Simulation summary

rhombohedral BaCo(PO4)2 in R-3 | r2SCAN+U | conduction-band effective mass 16.00 m_e
orthorhombic CsYCdSe3 in Cmcm | r2SCAN+rVV10 | conduction-band effective mass 0.60 m_e